Computed values

When hexagonal Lu2Fe9Ga (P-6m2, No. 187) is calculated with r²SCAN, the self-consistent r2SCAN anisotropy field is -3.2 T, the self-consistent r2SCAN magnetic hardness parameter is 0.00, the theoretical maximum BH product from self-consistent r2SCAN calculations is 0 kJ/m³ and the r2SCAN saturation magnetization μ_0M_s is 1.41 T.

We ran r2SCAN+DMFT at 600 K, paramagnetic on Ca3Ti2O6 (C2/m) (double counting: following, bands: r2scan, kelvin: 600) and found that its E_g (DMFT, paramagnetic) is 1.5 eV, its max. long-lived local moment m_z (DMFT, PM phase) is 0.96 μ_B and its largest equal-time local moment ⟨m_z²⟩^(1/2) from dynamical mean-field theory (DMFT) is 1.31 μ_B.

We ran r²SCAN on dolomite-type MgSn(BO3)2 and found that its computed band-gap energy is 4.68 eV.

When orthorhombic Sr12Co5FeGa6As6O18 (C222, No. 21) is calculated with PBEsol (remark: the magnetic order is undecided), the largest site-resolved magnetic moment is 0.32 μ_B, the μ_0M is 0.02 T and the magnitude of the spin polarization at the Fermi level is 32 %.

When triclinic AgV2O5 (P-1, No. 2) is calculated with r2SCAN+U, the crystallographic density D_x is 5.08 g/cm^3 and the energy relative to competing phases is -4 meV/atom.

We ran r²SCAN on cubic V3Fe8Ni12B6 (Fm-3m, No. 225) and found that its magnetic moment per atom is 0.59 Bohr magnetons per atom.

We ran PET-MAD, harmonic, on a structure that the potential relaxed and DFT didn't on rhombohedral Ti4C (R-3m, No. 166) and found that its minimum optical mode frequency at Γ from a machine-learning force field (MLFF, imaginary modes negative) is 81 cm-1, its MLIP highest zone-center phonon frequency without the non-analytical correction is 652 cm-1, its phonon ω_min over cell-doubling q (ML potential, < 0 if imaginary) is 45 cm-1, its most negative phonon frequency (MLIP, 0 if no imaginary modes) is 0 cm-1, its MLIP maximum phonon frequency is 702 cm-1 and its average phonon frequency from a machine-learning interatomic potential is 299 cm-1.

We ran HSE06 on orthorhombic CdMnSe2 (Pna2_1, No. 33) and found that its computed E_g^dir is 2.48 eV.

When hexagonal HfW4C5 (P6_3/mmc, No. 194) is calculated with r²SCAN, the formation energy per atom is -0.31 eV per atom.

We ran a photovoltaic cell's simulation (drift-diffusion, with HSE06's gap and AMSET on r2SCAN's bands) on monoclinic Na3LaBi2Se6 (C2/m, No. 12) (light: 520, lifetime: 1, gap: HSE06, bands: semilocal) and found that its PCE under a 520 nm laser is 47.8 %, its V_oc under 520 nm laser irradiation is 1.44 V, its short-circuit current per unit incident power under 520 nm laser illumination is 394 mA/W and its fill factor under 520 nm laser illumination is 84 %.

We ran r²SCAN on orthorhombic Sr2Cu2O5 (Pbam, No. 55) and found that its magnetic moment per atom is 0.00 Bohr magnetons per atom.

When CaCuZnMnSe4 (R3m) is calculated with r²SCAN, the mean atomic volume is 23.5 Å³ per atom.

We ran DD-r2SCANH on Si6B7P7H36 (R3m) and found that its energy by which the lowest direct gap exceeds the band gap with the DD-r2SCANH functional is 0.01 eV.

We ran r²SCAN on cubic AlCr4Se8 (F-43m, No. 216) and found that its magnetic moment per atom is 0.85 Bohr magnetons per atom.

When triclinic CaTi2C14S4 (P-1, No. 2) (j: 0.2, double counting: fixed, bands: pbesol, kelvin: 600) is calculated with PBEsol+DMFT at 600 K with J = 0.2 eV and a fixed double counting, the spectral weight on magnetic ions normalised to the total at the poorer edge of the DMFT energy gap, assigned 0 if there is no gap or a broad band sets it is 0.00 %.

When hexagonal ErMn3B2 (P6/mmm, No. 191) is calculated with r²SCAN, the bulk modulus is 139 GPa.